## SnNi<sub>2</sub>La<sub>2</sub> (space group P4/mbm)
PET-OMat-S (machine-learned potential) results
shear modulus (Hill average): 20.82 GPa
Young's modulus (Hill average): 56.61 GPa
elastic constant C11: 83.22 GPa
elastic constant C12: 57.91 GPa
elastic constant C13: 58.85 GPa
elastic constant C33: 86.65 GPa

## SnHgTlKTe<sub>4</sub> (space group I222)
LDA results
hole mass (harmonic mean over directions): 0.732 m_e

## RaCo2F6 (space group P-31m)
HSE06 results
remark: doubtful
calculated widest gap near the Fermi level: 5.044 eV

## Ga<sub>5</sub>Mg (space group C2/m), (110) surface, 7.3 Å slab
HSE06 results
work function: 3.9 eV

## PtLi<sub>2</sub>F<sub>6</sub> (space group P4<sub>2</sub>/mnm)
r2SCAN results
energy of formation: -2.4 eV per atom

## VPd (space group P4/nmm), (001) surface, 11.9 Å film
BEEF-vdW results
surface energy: 1.4 J/m²

## ZrSrO<sub>3</sub> (space group Pnma), bismuth substituting for strontium (Bi<sub>Sr</sub>), substitution level 1/8
r2SCAN results
net spin moment of the cell: 1 μB

## PuRu (space group Pm-3m), (110) surface, 4.7 Å film
PBEsol results
remark: doubtful
net moment: 2.2 μB per atom

## MgGdAg (space group P-62m)
PBEsol results
remark: not the ground state
bulk modulus: 59 GPa

## Sn<sub>2</sub>Zr<sub>3</sub>Sc (space group P-4m2), silicon substituting for tin (Si<sub>Sn</sub>), substitution level 1/8
LDA results
density of states within about 0.4 eV of the Fermi level: 0.914 states/eV per atom

## Ga<sub>2</sub>Pt<sub>4</sub>Ca<sub>3</sub> (space group C2/m)
PBEsol results
energy of formation: -0.9 eV per atom

## NiPt<sub>2</sub>Ti<sub>3</sub>Si<sub>3</sub> (space group P3m1), (11-20) surface, 4.1 Å slab
r2SCAN+rVV10 results
surface energy: 2.4 J/m²

## α-cristobalite SiO<sub>2</sub> (space group P4<sub>1</sub>2<sub>1</sub>2), (001) surface, 8.8 Å slab
LDA results
electron affinity: 4.7 eV
observed: SiO2 (amorphous): electron affinity 0.9 eV (300 K, approximate)

## CrW<sub>2</sub>ZrN<sub>2</sub> (space group P4mm)
SevenNet-0 (machine-learned potential) results
volume: 12 Å³ per atom

## Al<sub>5</sub>Ta<sub>4</sub> (space group I4/mmm), neutral interstitial hydrogen atom (H<sub>i</sub>), Ta-rich limit, 27-atom supercell
PBEsol results
defect formation energy: 0.1 eV

## Ca2Pd2Bi (space group C2/c), (010) surface, 5.6 Å film
HSE06 results
calculated band gap: 0.0 eV

## InGa2Al2Sb5 (space group Cm)
HSE06 results
shortest distance between two atoms: 2.657 Å

## Li<sub>2</sub>FrAs (space group Pmmn), (010) surface, 7.0 Å slab
r2SCAN+D3(BJ)+SOC results
ionization potential: 2.8 eV

## Zr<sub>4</sub>Se<sub>2</sub>Te<sub>3</sub>S<sub>3</sub> (space group Cm)
optB88-vdW results
remark: doubtful: the gap is so narrow that the bands may be crossed or inverted
calculated band gap: 0.0 eV

## MgO (space group Fm-3m), platinum substituting for magnesium (Pt<sub>Mg</sub>), substitution level 1/27
optB88-vdW results
calculated gap between filled and empty levels: 0.855 eV

## Al<sub>2</sub>Ag<sub>2</sub>Ba (space group P4/nmm), neutral silver vacancy (V<sub>Ag</sub>) (4-fold site), 30-atom simulation cell, with respect to the elemental phases
PBEsol results
defect formation energy: 0.6 eV

## Pb3Sn3SeTe5 (space group P2/m), (110) surface, 7.7 Å film
HISS results
calculated band gap: 1.1 eV

## Al<sub>2</sub>Ni<sub>3</sub>Ca (space group P6/mmm), strontium substituting for calcium (Sr<sub>Ca</sub>), substitution level 1/6
HSE06 results
density of states within about 0.4 eV of the Fermi level: 0.281 states/eV per atom

## V4Mo5 (space group C2/m)
r2SCAN results
volume: 15 Å³ per atom

## NbFr<sub>2</sub>SeBr<sub>5</sub> (space group I4mm)
PBEsol results
shear modulus (Hill average): 5.65 GPa
Young's modulus (Hill average): 14.52 GPa
elastic constant C11: 21.45 GPa
elastic constant C12: 5.18 GPa
elastic constant C13: 8.07 GPa

## MnRbO<sub>4</sub> (space group Pnma), (001) surface, 11.4 Å slab
optPBE-vdW results
calculated smallest direct gap: 2.198 eV

## NiPt<sub>2</sub>Co (space group I4/mmm)
PET-OMat-S (machine-learned potential) results
bulk modulus: 189 GPa

## Sn<sub>3</sub>PbSr<sub>2</sub>Se<sub>9</sub> (space group C2)
HSE06 results
calculated band gap: 0.0 eV

## Sn<sub>2</sub>Rh<sub>2</sub>Sr (space group I4/mmm)
rev-vdW-DF2 results
remark: doubtful: it includes the strain energy of another functional's geometry
energy of formation: -0.5 eV per atom

## Sn<sub>2</sub>Cu<sub>3</sub>Pd<sub>3</sub> (space group Pmmm)
BEEF-vdW results
density of states within about 0.4 eV of the Fermi level: 0.400 states/eV per atom

## ZrHfS<sub>4</sub> (space group C2/m), two-dimensional crystal, 1-layer
rVV10 results
electron affinity: 5.3 eV

## YBa<sub>3</sub>Sb<sub>3</sub> (space group C2/c), strontium substituting for barium (Sr<sub>Ba</sub>) (4-fold site), substitution level 1/12
r2SCAN results
lattice constant a: 10.68 Å
lattice constant b: 13.70 Å
lattice constant c: 8.623 Å
mean distance from the doped site to its 4 nearest neighbours: 3.432 Å
change in volume per atom: -0.782 %